DFT results

Ti5VPt2 in P-4m2, #115 was studied in r2SCAN, where its elastic stiffness C11 equals 295 GPa, its elastic stiffness C12 equals 110 GPa, its elastic stiffness C13 equals 99.1 GPa, its elastic stiffness C33 equals 262 GPa, its elastic stiffness C44 equals 68.2 GPa and its elastic stiffness C66 equals 70.7 GPa.

Within r2SCAN, Pd5AlSb in P4/mmm, #123 is found to have an unscreened intraband plasma energy of 3.53 eV, a minimum unscreened plasma energy over polarizations of 3.12 eV, a plasmonic quality factor −ε_1/ε_2 at 633 nm of 0.53, a solar absorptivity of the opaque material of 34 %, a luminous transmittance of a 10 nm thick film of 20 % and a bandwidth of hyperbolic dispersion of 0.00 eV.